Relaxed structures from a DFT study of interstitial Mn in HfZrO4 (P-1)

They can include metastable forms and reference structures, such as a clean host or a free molecule. Learned potentials proposed many of the starting structures, and made any amorphous part.

A periodic cell (Hf12MnO48Zr12, charge +2, atomic moments summing to 2.9 μB), relaxed in r2SCAN with forces of up to 0.20 eV/Å left:
73
Lattice="-6.0065 5.1987 -5.2178 -6.0416 -5.2094 -5.2139 -3.3502 0.0228 10.493" pbc="T T T"
O -8.537 -0.865 -7.02
Zr -10.311 0.123 -6.711
Hf -7.401 -2.397 -6.339
O -9.032 1.776 -6.121
O -10.916 -1.307 -5.297
O -6.347 -3.971 -5.164
O -11.331 1.265 -5.109
O -6.191 1.27 -5.08
O -8.091 -1.772 -4.409
O -8.042 3.426 -4.404
Hf -9.822 -2.83 -4.103
Hf -9.809 2.414 -4.115
Zr -12.027 -0.225 -3.674
Zr -6.938 -0.219 -3.694
O -8.655 0.87 -3.454
O -10.441 -1.358 -2.699
O -5.332 -1.36 -2.733
O -5.283 3.843 -2.689
O -5.843 -3.865 -2.519
O -10.943 1.367 -2.465
O -5.798 1.357 -2.479
O -2.502 -0.951 -1.801
O -7.62 -0.861 -1.78
O -7.604 4.323 -1.765
O -12.73 -0.848 -1.745
Zr -14.459 0.232 -1.491
Zr -9.357 0.219 -1.495
Zr -4.267 0.241 -1.497
Hf -6.462 -2.389 -1.074
Hf -6.459 2.797 -1.05
O -8.167 -3.458 -0.79
O -8.181 1.746 -0.778
O -3.054 1.732 -0.821
O -9.993 -1.265 -0.083
O -4.862 -1.284 -0.108
O -5.362 1.269 0.138
O -10.492 1.288 0.163
O -7.174 -1.743 0.833
O -7.187 3.462 0.846
O -12.3 -1.729 0.875
Hf -8.895 -2.793 1.105
Hf -8.889 2.393 1.128
Zr -5.997 -0.215 1.55
Zr -0.894 -0.229 1.546
Zr -11.089 -0.239 1.551
O -7.752 -4.321 1.819
O -7.737 0.863 1.833
O -2.622 0.854 1.802
O -12.854 0.951 1.854
O -9.556 -1.352 2.534
O -4.411 -1.364 2.521
O -9.512 3.867 2.573
O -10.072 -3.84 2.744
Mn -12.357 2.611 2.665
O -10.023 1.362 2.787
O -4.913 1.361 2.753
O -6.697 -0.865 3.509
Zr -3.327 0.229 3.728
Zr -8.414 0.22 3.75
Hf -5.547 -2.409 4.169
Hf -5.533 2.833 4.157
Hf -10.459 2.823 4.312
O -7.315 -3.42 4.458
O -7.265 1.778 4.46
O -9.165 -1.266 5.132
O -4.024 -1.261 5.165
O -9.008 3.977 5.218
O -4.438 1.311 5.352
Hf -8.246 -2.794 6.236
O -6.321 -1.774 6.176
Hf -7.954 2.4 6.391
Zr -5.045 -0.119 6.765
O -6.82 0.868 7.073

A periodic cell (Hf24MnO96Zr24, charge +3, atomic moments summing to 3.8 μB), relaxed in r2SCAN:
145
Lattice="4.2063 -10.4216 -5.2528 -4.2767 -10.3946 5.2606 -6.9153 -0.0147 -10.4522" pbc="T T T"
Zr -3.652 -10.684 -14.168
O -2.529 -9.102 -13.015
O -4.331 -11.316 -12.251
O -4.283 -6.091 -12.259
Zr -0.99 -10.312 -11.978
Hf -3.151 -7.623 -11.56
Hf -3.175 -12.832 -11.542
O -4.848 -8.698 -11.264
O -4.868 -13.9 -11.245
O -6.778 -16.918 -10.58
O -6.702 -11.718 -10.553
O -1.595 -11.719 -10.57
O -6.675 -6.495 -10.553
O -6.674 -1.303 -10.549
O -1.987 -9.157 -10.38
O -3.865 -6.975 -9.658
O -3.896 -12.179 -9.636
Hf -5.923 -18.448 -9.515
O -3.934 -17.457 -9.525
Hf -5.615 -13.246 -9.356
Hf -5.602 -8.032 -9.363
Hf -0.482 -7.999 -9.375
Hf -5.592 -2.835 -9.368
Zr -7.9 -15.833 -8.921
Zr -2.641 -15.745 -8.941
Zr -7.812 -10.662 -8.921
Zr -2.716 -10.645 -8.929
Zr -7.8 -5.427 -8.901
Zr -2.699 -5.439 -8.946
O 0.692 -9.528 -8.732
O -4.422 -4.345 -8.658
O -4.426 -14.786 -8.643
O -4.437 -9.548 -8.649
O -6.256 -17.021 -7.965
O -1.122 -11.779 -7.963
O -1.1 -6.57 -7.98
Mn -3.839 -18.309 -7.871
O -6.247 -11.792 -7.933
O -6.231 -6.583 -7.923
O -6.216 -1.362 -7.935
O -6.745 -14.283 -7.706
O -1.632 -14.273 -7.736
O -6.746 -9.066 -7.7
O -1.613 -9.051 -7.748
O -6.722 -3.855 -7.708
O -3.448 -16.659 -7.063
O -8.554 -11.295 -6.995
O -3.425 -11.291 -7.012
O 1.704 -11.281 -7.045
O -3.408 -6.086 -7.023
O -8.529 -6.092 -6.933
Zr -0.046 -10.202 -6.767
Zr -5.214 -15.379 -6.727
Zr -5.147 -10.196 -6.73
Zr -5.129 -4.989 -6.743
Hf -7.399 -12.806 -6.295
Hf -2.255 -12.801 -6.302
Hf -7.37 -7.641 -6.306
Hf -2.243 -7.6 -6.312
O -3.967 -19.035 -6.149
O 1.114 -8.659 -6.081
O -9.108 -13.879 -5.996
O -3.952 -13.941 -6.02
O -9.149 -8.666 -5.998
O -3.979 -8.657 -6.014
O -3.944 -3.461 -6.032
O -5.822 -16.9 -5.343
O -0.572 -16.824 -5.25
O -5.813 -11.708 -5.32
O -0.693 -11.686 -5.34
O -5.861 -6.48 -5.286
O -0.68 -6.481 -5.345
O -6.302 -14.34 -5.102
O -1.167 -14.321 -5.118
O -6.3 -9.144 -5.082
O -1.177 -9.137 -5.115
O -6.248 -3.915 -5.102
O -1.142 -3.915 -5.119
O -2.985 -17.337 -4.421
O 2.119 -12.178 -4.427
O -8.157 -12.119 -4.395
O -3.02 -12.148 -4.417
O 2.148 -6.986 -4.438
O -2.998 -6.934 -4.407
O -2.98 -1.725 -4.43
Hf -4.721 -13.24 -4.126
Hf 0.398 -13.222 -4.137
Hf -4.699 -7.997 -4.123
Hf 0.401 -8.027 -4.146
Hf -4.67 -2.799 -4.13
Zr -1.809 -15.776 -3.653
Zr -6.9 -10.689 -3.707
Zr -1.82 -10.628 -3.708
Zr -1.778 -5.423 -3.705
O 1.57 -14.758 -3.429
O -3.558 -14.729 -3.406
O 1.556 -9.556 -3.448
O -3.598 -9.543 -3.404
O -8.684 -9.444 -3.395
O -3.511 -4.308 -3.417
O -0.251 -16.973 -2.694
O -0.25 -11.766 -2.724
O -5.367 -11.744 -2.708
O -0.2 -6.566 -2.728
O -5.294 -6.518 -2.647
O -0.745 -19.464 -2.505
O -0.733 -14.255 -2.487
O -5.873 -14.237 -2.482
O -0.738 -9.052 -2.492
O -5.954 -8.957 -2.467
O -0.694 -3.846 -2.495
O -2.575 -16.462 -1.781
O -7.693 -11.263 -1.783
O -2.534 -11.266 -1.763
O -2.482 -6.054 -1.764
Zr -4.307 -15.367 -1.489
Zr 0.858 -15.393 -1.52
Zr -4.227 -10.193 -1.487
Zr 0.848 -10.192 -1.515
Zr 0.879 -4.987 -1.511
Zr -4.184 -4.938 -1.501
Hf -1.463 -18.004 -1.13
Hf -6.506 -12.784 -1.056
Hf -1.367 -12.801 -1.062
Hf -1.333 -7.59 -1.073
Hf -1.324 -2.387 -1.082
O -3.093 -13.861 -0.787
O -3.088 -8.623 -0.782
Hf -6.184 -7.545 -0.847
O -3.047 -3.426 -0.79
O -4.937 -11.662 -0.085
O -0.412 -19.59 0.064
O -0.272 -14.345 0.126
O -0.252 -9.137 0.122
O -0.242 -3.926 0.125
O -5.343 -9.103 0.174
O -2.113 -12.15 0.83
O -2.039 -6.965 0.872
Hf -3.841 -13.209 1.109
Hf -3.733 -8.011 1.186
Zr -6.063 -10.619 1.567
O -2.681 -14.734 1.815
O -2.629 -9.556 1.825
O -4.472 -11.754 2.533
Zr -3.386 -10.223 3.713

A periodic cell (Hf24MnO96Zr24, charge +1, atomic moments summing to 2 μB), relaxed in r2SCAN:
145
Lattice="4.2063 -10.4216 -5.2528 -4.2767 -10.3946 5.2606 -6.9153 -0.0147 -10.4522" pbc="T T T"
Zr -3.606 -10.653 -14.176
O -2.52 -9.073 -12.976
O -4.328 -11.311 -12.254
O -4.31 -6.101 -12.266
Zr -0.935 -10.205 -11.995
Hf -3.152 -12.822 -11.551
Hf -3.132 -7.61 -11.56
O -4.867 -13.906 -11.259
O -4.849 -8.682 -11.265
O -6.741 -16.909 -10.568
O -1.582 -11.706 -10.585
O -6.694 -6.483 -10.562
O -6.684 -1.293 -10.576
O -6.659 -11.726 -10.519
O -2.055 -9.148 -10.352
O -3.929 -17.378 -9.655
O -3.876 -6.955 -9.655
O -3.883 -12.182 -9.639
Hf -5.658 -18.438 -9.372
Hf -5.6 -13.257 -9.356
Hf -5.575 -8.02 -9.358
Hf -0.485 -8.033 -9.386
Hf -5.605 -2.841 -9.362
Zr -7.862 -15.851 -8.921
Zr -2.729 -15.851 -8.944
Zr -2.701 -10.649 -8.942
Zr -7.836 -5.44 -8.928
Zr -2.69 -5.437 -8.939
Zr -7.652 -10.625 -8.81
O -4.456 -14.769 -8.653
O -4.441 -9.566 -8.656
O 0.69 -9.544 -8.684
O -4.426 -4.344 -8.659
O -1.117 -11.782 -7.962
O -6.249 -6.575 -7.95
O -1.106 -6.569 -7.967
O -6.234 -1.372 -7.954
O -6.278 -16.982 -7.95
O -6.172 -11.826 -7.891
O -6.771 -14.281 -7.711
O -1.635 -14.267 -7.727
O -6.704 -9.061 -7.687
O -1.609 -9.061 -7.731
O -6.736 -3.864 -7.717
O 1.708 -11.293 -7.053
O -3.456 -16.481 -7.023
O -8.531 -11.295 -6.99
O -3.397 -11.28 -6.997
O -8.554 -6.094 -7.013
O -3.416 -6.089 -7.024
Zr -0.03 -10.202 -6.761
Zr -5.183 -15.399 -6.732
Zr -5.113 -10.198 -6.697
Zr -5.153 -4.996 -6.745
Hf -2.313 -17.993 -6.32
Hf -7.383 -12.828 -6.278
Hf -2.254 -12.811 -6.304
Hf -7.383 -7.597 -6.293
Hf -2.237 -7.592 -6.322
O -4.029 -19.068 -6.037
O -9.117 -13.881 -6.002
O -3.983 -13.872 -6.021
O -9.105 -8.68 -6.037
O -3.957 -8.66 -6.029
O 1.167 -8.687 -6.049
O -3.966 -3.479 -6.028
O -5.844 -16.892 -5.326
O -0.714 -16.903 -5.346
O -5.829 -11.692 -5.313
O -0.694 -11.689 -5.331
O -5.813 -6.49 -5.332
O -0.671 -6.497 -5.346
O -6.306 -14.338 -5.092
O -1.171 -14.34 -5.108
O -6.29 -9.136 -5.11
O -1.159 -9.14 -5.108
O -6.276 -3.937 -5.099
O -1.148 -3.949 -5.123
O -3.047 -17.344 -4.418
O -8.162 -12.168 -4.394
O 2.112 -12.152 -4.437
O -3.014 -12.149 -4.387
O 2.137 -6.96 -4.443
O -3.002 -6.947 -4.421
O -2.995 -1.752 -4.419
Hf -4.736 -13.231 -4.13
Hf 0.394 -13.224 -4.141
Hf -4.736 -8.001 -4.145
Hf 0.42 -8.029 -4.148
Hf -4.711 -2.823 -4.124
Zr -1.848 -15.836 -3.703
Zr -7.004 -10.63 -3.726
Zr -1.829 -10.613 -3.707
Zr -1.814 -5.442 -3.711
O -3.566 -14.734 -3.412
O 1.559 -14.743 -3.443
O -8.721 -9.547 -3.426
O -3.589 -9.535 -3.434
O 1.571 -9.546 -3.432
O -3.533 -4.333 -3.419
O -0.262 -16.976 -2.734
O -5.415 -11.766 -2.736
O -0.272 -11.761 -2.7
O -0.213 -6.565 -2.73
O -5.348 -6.547 -2.712
O -5.87 -14.253 -2.474
O -0.735 -14.259 -2.491
O -0.737 -9.061 -2.481
O -5.947 -9.003 -2.531
O -0.713 -3.852 -2.504
O -2.556 -16.49 -1.782
O -7.678 -11.262 -1.767
O -2.531 -6.096 -1.79
O -2.61 -11.289 -1.736
Zr -4.466 -10.203 -1.61
Zr -4.283 -15.388 -1.496
Zr 0.851 -15.399 -1.521
Zr 0.87 -10.192 -1.503
Zr -4.256 -4.977 -1.503
Zr 0.887 -4.975 -1.522
Hf -1.391 -18.011 -1.084
Hf -6.545 -12.808 -1.066
Hf -1.331 -12.824 -1.064
Hf -1.315 -7.561 -1.087
Hf -1.347 -2.389 -1.085
O -3.079 -13.87 -0.775
O -3.055 -8.707 -0.801
O -3.064 -3.458 -0.791
O -4.98 -11.713 -0.109
Mn -2.594 -10.401 0.01
O -0.303 -19.545 0.107
O -0.284 -14.332 0.121
O -5.46 -9.102 0.096
O -0.228 -9.1 0.137
O -0.256 -3.921 0.113
O -2.149 -12.098 0.823
O -2.125 -6.941 0.801
Hf -3.888 -13.249 1.113
Hf -3.871 -7.989 1.091
Zr -6.075 -10.622 1.531
O -2.671 -14.712 1.818
O -2.591 -9.522 1.763
O -4.467 -11.752 2.509
O -4.932 -9.052 2.728
Zr -3.376 -10.2 3.734

A periodic cell (Hf24MnO96Zr24, charge -1, atomic moments summing to 2.1 μB), relaxed in r2SCAN with forces of up to 0.10 eV/Å left:
145
Lattice="4.2063 -10.4216 -5.2528 -4.2767 -10.3946 5.2606 -6.9153 -0.0147 -10.4522" pbc="T T T"
Zr -3.616 -10.671 -14.179
O -2.506 -9.097 -12.967
O -4.313 -11.26 -12.261
O -4.272 -6.088 -12.269
Zr -0.914 -10.23 -11.977
Hf -3.172 -12.806 -11.55
Hf -3.133 -7.605 -11.562
O -4.93 -13.77 -11.348
O -4.859 -8.663 -11.273
O -6.676 -16.937 -10.554
O -6.749 -11.656 -10.585
O -1.575 -11.702 -10.578
O -6.695 -6.482 -10.564
O -6.675 -1.307 -10.567
O -2.05 -9.146 -10.354
Mn -5.136 -15.979 -9.693
O -3.926 -12.144 -9.675
O -3.88 -6.955 -9.657
Hf -5.701 -13.275 -9.439
Hf -5.609 -8.017 -9.368
Hf -0.484 -8.034 -9.39
Hf -5.593 -2.833 -9.366
Hf -5.647 -18.576 -9.342
Zr -2.733 -10.659 -8.956
Zr -7.782 -15.789 -8.938
Zr -2.64 -15.838 -8.905
Zr -7.847 -10.637 -8.934
Zr -7.832 -5.423 -8.909
Zr -2.692 -5.437 -8.941
O 0.685 -9.55 -8.693
O -4.45 -9.535 -8.663
O -4.425 -4.344 -8.657
O -4.334 -14.603 -8.606
O -6.286 -11.774 -7.959
O -1.129 -11.768 -7.974
O -1.111 -6.572 -7.971
O -6.203 -17.018 -7.944
O -6.244 -6.567 -7.947
O -6.229 -1.379 -7.946
O -6.757 -14.259 -7.669
O -1.591 -14.25 -7.724
O -1.614 -9.058 -7.737
O -6.753 -9.05 -7.711
O -6.733 -3.86 -7.713
O -3.412 -16.453 -6.99
O -8.582 -11.294 -7.008
O -3.436 -11.294 -7.029
O 1.702 -11.287 -7.043
O -8.55 -6.081 -6.952
O -3.412 -6.084 -7.023
Zr -5.168 -10.201 -6.753
Zr -0.029 -10.186 -6.767
Zr -5.161 -15.371 -6.696
Zr -5.149 -4.983 -6.734
Hf -2.282 -18.004 -6.317
Hf -7.395 -12.792 -6.303
Hf -2.255 -12.795 -6.323
Hf -7.375 -7.61 -6.295
Hf -2.248 -7.601 -6.32
O 1.167 -8.661 -6.071
O -4.01 -19.075 -6.042
O -9.108 -13.876 -5.998
O -3.969 -13.868 -6.007
O -9.1 -8.694 -5.999
O -3.966 -8.68 -6.039
O -3.934 -3.472 -6.029
O -0.695 -11.684 -5.36
O -0.675 -6.483 -5.353
O -5.837 -16.885 -5.322
O -0.712 -16.889 -5.332
O -5.817 -11.699 -5.331
O -5.793 -6.493 -5.342
O -6.29 -14.331 -5.08
O -1.176 -14.336 -5.138
O -6.28 -9.155 -5.106
O -1.143 -9.121 -5.124
O -6.247 -3.915 -5.109
O -1.144 -3.93 -5.11
O 2.16 -6.942 -4.456
O -3.037 -17.364 -4.413
O -8.132 -12.169 -4.386
O 2.112 -12.155 -4.443
O -3.004 -12.143 -4.414
O -2.994 -6.949 -4.421
O -2.973 -1.746 -4.408
O -8.039 -7.119 -4.28
Hf 0.383 -13.221 -4.157
Hf 0.443 -7.999 -4.16
Hf -4.725 -13.218 -4.118
Hf -4.724 -8.022 -4.136
Hf -4.691 -2.814 -4.13
Zr -1.846 -15.83 -3.716
Zr -6.934 -10.651 -3.683
Zr -1.822 -10.606 -3.718
Zr -1.795 -5.43 -3.709
O 1.567 -14.726 -3.468
O 1.582 -9.528 -3.457
O -3.586 -14.752 -3.435
O -8.696 -9.64 -3.397
O -3.559 -9.519 -3.433
O -3.53 -4.342 -3.431
O -0.235 -11.733 -2.753
O -0.274 -16.967 -2.732
O -5.356 -11.765 -2.708
O -5.283 -6.593 -2.678
O -0.2 -6.552 -2.738
O -0.802 -14.204 -2.567
O -0.764 -19.454 -2.497
O -5.874 -14.252 -2.471
O -5.871 -9.058 -2.481
O -0.72 -9.031 -2.501
O -0.708 -3.845 -2.496
O -2.559 -16.468 -1.785
O -2.558 -11.223 -1.811
O -2.501 -6.062 -1.779
O -7.657 -11.287 -1.747
Zr 0.781 -15.351 -1.558
Zr -4.288 -15.38 -1.496
Zr -4.277 -10.161 -1.501
Zr 0.862 -10.169 -1.526
Zr -4.24 -4.98 -1.495
Zr 0.905 -4.975 -1.544
Hf -1.387 -17.982 -1.066
Hf -1.402 -12.758 -1.123
Hf -1.345 -7.579 -1.077
Hf -1.333 -2.39 -1.087
Hf -6.493 -12.795 -1.05
O -3.155 -13.808 -0.835
O -3.078 -8.642 -0.791
O -3.06 -3.445 -0.806
O -4.949 -11.656 -0.09
O -0.494 -14.218 0.032
O -0.323 -19.573 0.107
O -5.401 -9.103 0.14
O -0.264 -9.102 0.12
O -0.244 -3.924 0.116
O -2.167 -12.082 0.789
O -2.104 -6.929 0.832
Hf -3.837 -13.209 1.104
Hf -3.829 -8 1.113
Zr -6.06 -10.611 1.547
O -2.66 -14.677 1.822
O -2.66 -9.507 1.821
O -4.483 -11.75 2.523
Zr -3.394 -10.185 3.721

A periodic cell (Hf24MnO96Zr24, charge -3), relaxed in r2SCAN:
145
Lattice="4.2063 -10.4216 -5.2528 -4.2767 -10.3946 5.2606 -6.9153 -0.0147 -10.4522" pbc="T T T"
Zr -3.613 -10.681 -14.177
O -2.502 -9.14 -12.957
O -4.288 -11.222 -12.262
O -4.275 -6.092 -12.247
Zr -0.898 -10.233 -11.967
Hf -3.153 -12.801 -11.561
O -4.973 -13.645 -11.453
Hf -3.122 -7.615 -11.545
O -4.859 -8.67 -11.27
O -6.757 -11.655 -10.589
O -1.548 -11.698 -10.581
O -6.693 -6.495 -10.581
O -6.677 -1.313 -10.567
O -6.61 -16.945 -10.486
O -2.044 -9.156 -10.351
O -3.909 -12.123 -9.707
O -3.886 -6.96 -9.651
Hf -5.687 -13.325 -9.472
Mn -5.175 -16 -9.35
Hf -5.608 -8.023 -9.364
Hf -0.471 -8.022 -9.391
Hf -5.588 -2.847 -9.367
Hf -5.652 -18.603 -9.333
Zr -2.724 -10.668 -8.958
Zr -2.673 -5.437 -8.96
Zr -7.757 -15.773 -8.903
Zr -2.773 -15.824 -8.945
Zr -7.835 -10.654 -8.932
Zr -7.828 -5.451 -8.945
O 0.685 -9.572 -8.697
O -4.444 -9.536 -8.661
O -4.423 -4.352 -8.659
O -4.286 -14.452 -8.529
O -6.272 -11.755 -7.955
O -1.123 -11.766 -7.98
O -6.221 -6.566 -7.962
O -1.094 -6.572 -7.962
O -6.226 -17.104 -7.913
O -6.222 -1.4 -7.943
O -6.864 -14.201 -7.667
O -1.574 -14.241 -7.728
O -1.604 -9.053 -7.737
O -6.751 -9.049 -7.705
O -6.742 -3.882 -7.725
O -8.571 -6.205 -7.11
O -8.587 -11.313 -7.017
O -3.426 -11.292 -7.028
O 1.705 -11.297 -7.036
O -3.402 -6.088 -7.028
O -3.344 -16.443 -6.922
Zr -5.151 -15.413 -6.854
Zr -0.03 -10.198 -6.767
Zr -5.166 -10.206 -6.749
Zr -5.153 -4.995 -6.737
Hf -2.258 -17.998 -6.311
Hf -7.379 -12.796 -6.292
Hf -2.269 -12.821 -6.315
Hf -7.383 -7.607 -6.281
Hf -2.248 -7.602 -6.324
O 1.182 -8.663 -6.081
O -3.999 -19.075 -6.039
O -9.12 -13.872 -5.993
O -3.961 -13.862 -5.979
O -9.097 -8.738 -5.995
O -3.96 -8.681 -6.043
O -3.917 -3.49 -6.032
O -0.687 -11.695 -5.359
O -5.793 -6.512 -5.355
O -0.667 -6.49 -5.353
O -5.838 -16.917 -5.291
O -0.681 -16.901 -5.314
O -5.806 -11.699 -5.322
O -1.166 -14.353 -5.128
O -6.32 -14.33 -5.08
O -6.273 -9.167 -5.098
O -1.133 -9.129 -5.128
O -6.239 -3.88 -5.144
O -1.132 -3.94 -5.115
O 2.173 -6.951 -4.451
O -2.997 -17.395 -4.374
O -8.139 -12.165 -4.372
O -2.998 -12.151 -4.401
O 2.12 -12.173 -4.432
O -2.986 -6.957 -4.424
O -2.964 -1.763 -4.406
O -8.081 -7.149 -4.309
Hf 0.458 -8.005 -4.171
Hf -4.718 -13.263 -4.144
Hf 0.399 -13.265 -4.134
Hf -4.731 -8.012 -4.13
Hf -4.698 -2.833 -4.13
Zr -1.801 -15.842 -3.683
Zr -6.918 -10.665 -3.679
Zr -1.813 -10.623 -3.722
Zr -1.793 -5.436 -3.711
O 1.598 -14.748 -3.463
O 1.583 -9.542 -3.468
O -3.555 -14.767 -3.418
O -8.683 -9.655 -3.386
O -3.551 -9.525 -3.44
O -3.517 -4.345 -3.435
O -0.223 -11.753 -2.752
O -0.247 -16.989 -2.687
O -5.349 -11.785 -2.709
O -5.273 -6.604 -2.682
O -0.197 -6.562 -2.748
O -0.761 -19.47 -2.489
O -5.862 -14.269 -2.474
O -0.752 -14.243 -2.546
O -5.863 -9.073 -2.477
O -0.711 -9.045 -2.506
O -0.715 -3.853 -2.501
O -2.542 -16.472 -1.76
O -2.544 -11.242 -1.814
O -2.503 -6.077 -1.796
O -7.642 -11.295 -1.737
Zr -4.275 -15.387 -1.499
Zr -4.265 -10.178 -1.507
Zr 0.865 -10.182 -1.526
Zr -4.266 -4.996 -1.518
Zr 0.912 -4.975 -1.547
Zr 0.948 -15.376 -1.429
Hf -6.485 -12.812 -1.053
Hf -1.374 -12.791 -1.127
Hf -1.348 -7.591 -1.093
Hf -1.34 -2.408 -1.084
Hf -1.357 -17.978 -1.047
O -3.148 -13.811 -0.837
O -3.073 -8.664 -0.8
O -3.056 -3.473 -0.8
O -4.944 -11.667 -0.094
O -0.496 -14.234 0.039
O -0.328 -19.581 0.11
O -5.381 -9.123 0.148
O -0.261 -9.111 0.121
O -0.241 -3.928 0.098
O -2.163 -12.088 0.785
O -2.108 -6.945 0.781
Hf -3.829 -13.211 1.099
Hf -3.822 -8.007 1.122
Zr -6.062 -10.622 1.546
O -2.677 -14.682 1.823
O -2.652 -9.513 1.82
O -4.484 -11.762 2.521
Zr -3.39 -10.2 3.718

A periodic cell (Hf24MnO96Zr24, charge -2, atomic moments summing to 1.1 μB), relaxed in r2SCAN with forces of up to 0.10 eV/Å left:
145
Lattice="4.2063 -10.4216 -5.2528 -4.2767 -10.3946 5.2606 -6.9153 -0.0147 -10.4522" pbc="T T T"
Zr -3.623 -10.673 -14.179
O -2.517 -9.134 -12.962
O -4.315 -11.245 -12.268
O -4.297 -6.089 -12.247
Zr -0.917 -10.23 -11.98
Hf -3.166 -12.794 -11.562
Hf -3.138 -7.614 -11.549
O -4.951 -13.706 -11.406
O -4.872 -8.669 -11.272
O -6.763 -11.66 -10.59
O -1.566 -11.703 -10.584
O -6.709 -6.487 -10.567
O -6.688 -1.306 -10.568
O -6.665 -16.938 -10.517
O -2.055 -9.157 -10.356
O -3.927 -12.126 -9.699
O -3.896 -6.958 -9.653
Hf -5.694 -13.303 -9.468
Mn -5.203 -16.01 -9.445
Hf -5.619 -8.022 -9.369
Hf -0.491 -8.023 -9.395
Hf -5.598 -2.838 -9.37
Hf -5.66 -18.584 -9.342
Zr -2.737 -10.664 -8.959
Zr -2.685 -5.435 -8.966
Zr -7.8 -15.785 -8.91
Zr -2.672 -15.833 -8.914
Zr -7.848 -10.65 -8.932
Zr -7.843 -5.427 -8.914
O 0.671 -9.562 -8.699
O -4.454 -9.533 -8.663
O -4.432 -4.351 -8.667
O -4.283 -14.523 -8.59
O -6.283 -11.765 -7.958
O -1.137 -11.771 -7.979
O -6.244 -6.571 -7.953
O -1.11 -6.572 -7.968
O -6.265 -17.096 -7.917
O -6.232 -1.386 -7.95
O -1.588 -14.251 -7.724
O -6.842 -14.212 -7.685
O -6.762 -9.052 -7.715
O -1.619 -9.056 -7.739
O -6.738 -3.862 -7.72
O -3.388 -16.46 -6.984
O -8.592 -11.297 -7.012
O -3.437 -11.29 -7.028
O 1.692 -11.293 -7.042
O -8.536 -6.086 -6.974
O -3.415 -6.084 -7.032
Zr -5.184 -15.403 -6.832
Zr -5.176 -10.206 -6.758
Zr -0.042 -10.194 -6.767
Zr -5.153 -4.987 -6.742
Hf -2.28 -18.006 -6.32
Hf -7.395 -12.794 -6.3
Hf -2.282 -12.813 -6.315
Hf -7.382 -7.613 -6.3
Hf -2.256 -7.599 -6.326
O 1.162 -8.666 -6.075
O -4.016 -19.073 -6.046
O -9.134 -13.864 -6.001
O -3.977 -13.863 -6
O -9.109 -8.701 -6.008
O -3.974 -8.678 -6.043
O -3.938 -3.475 -6.034
O -0.702 -11.691 -5.359
O -0.682 -6.486 -5.354
O -5.849 -16.909 -5.304
O -0.708 -16.897 -5.324
O -5.821 -11.696 -5.33
O -5.802 -6.495 -5.348
O -6.332 -14.324 -5.095
O -1.179 -14.346 -5.127
O -6.287 -9.154 -5.107
O -1.152 -9.125 -5.127
O -6.261 -3.911 -5.127
O -1.152 -3.933 -5.116
O 2.148 -6.947 -4.453
O -3.026 -17.378 -4.4
O -8.148 -12.163 -4.378
O 2.105 -12.165 -4.437
O -3.013 -12.145 -4.409
O -3.001 -6.949 -4.425
O -2.978 -1.757 -4.411
O -8.066 -7.099 -4.316
Hf -4.729 -13.252 -4.15
Hf 0.434 -8.003 -4.165
Hf 0.381 -13.241 -4.144
Hf -4.73 -8.021 -4.138
Hf -4.703 -2.821 -4.132
Zr -1.835 -15.838 -3.698
Zr -6.933 -10.659 -3.686
Zr -1.828 -10.616 -3.724
Zr -1.802 -5.434 -3.71
O 1.563 -14.742 -3.455
O 1.569 -9.534 -3.464
O -3.576 -14.757 -3.423
O -8.687 -9.631 -3.393
O -3.564 -9.521 -3.437
O -3.532 -4.343 -3.434
O -0.244 -11.744 -2.754
O -0.263 -16.972 -2.701
O -5.361 -11.779 -2.715
O -5.28 -6.594 -2.683
O -0.212 -6.558 -2.739
O -0.774 -19.458 -2.494
O -5.879 -14.262 -2.481
O -0.78 -14.229 -2.546
O -5.872 -9.064 -2.483
O -0.729 -9.038 -2.503
O -0.729 -3.846 -2.498
O -2.561 -16.473 -1.775
O -2.562 -11.231 -1.813
O -2.51 -6.068 -1.781
O -7.658 -11.288 -1.745
Zr -4.292 -15.383 -1.5
Zr 0.834 -15.35 -1.472
Zr -4.281 -10.172 -1.506
Zr 0.854 -10.176 -1.528
Zr -4.255 -4.985 -1.499
Zr 0.89 -4.973 -1.54
Hf -1.386 -17.982 -1.054
Hf -6.495 -12.802 -1.06
Hf -1.404 -12.772 -1.123
Hf -1.356 -7.586 -1.08
Hf -1.345 -2.394 -1.084
O -3.163 -13.811 -0.834
O -3.088 -8.648 -0.792
O -3.066 -3.458 -0.8
O -4.958 -11.662 -0.094
O -0.508 -14.23 0.031
O -0.333 -19.573 0.107
O -5.402 -9.113 0.141
O -0.276 -9.109 0.118
O -0.259 -3.926 0.113
O -2.176 -12.087 0.788
O -2.111 -6.94 0.83
Hf -3.848 -13.21 1.102
Hf -3.837 -8.003 1.122
Zr -6.074 -10.614 1.546
O -2.69 -14.681 1.824
O -2.668 -9.514 1.816
O -4.495 -11.753 2.521
Zr -3.399 -10.19 3.717
